Calculated properties

| Formula | Space group | Method | Result | experiment |
|---|---|---|---|---|
| Pb$_2$SiO$_4$ | #5 | r2SCAN+rVV10 | enthalpy of formation -1.97 eV/atom | Pb2SiO4 (phase not stated): formation enthalpy -1363.1 kJ/mol (298 K) |
| La$_3$CaC | #166 | r2SCAN+rVV10 | enthalpy of formation -0.11 eV/atom | - |
| HgSO$_4$ | #31 | DFT (PBE) | net magnetization 0.00 Bohr magnetons per atom | - |
| K2BaCrCl6 | P-1 | r2SCAN+rVV10 | calculated bandgap 1.53 eV | - |
| Hg$_3$IrCa$_6$ | #71 | DFT (r2SCAN) | mean atomic volume 28.4 Å³ per atom | - |
| Mo$_2$CaB$_6$ | #191 | DFT (PBE) | G 150 GPa; Young's modulus E 371 GPa | - |
| CoAlSi2 | I-4m2 | DFT (r2SCAN) | enthalpy of formation -0.25 eV/atom | - |
| LaIrAsO | P4/nmm | DFT (r2SCAN) | mean atomic volume 18.2 Å³ per atom | - |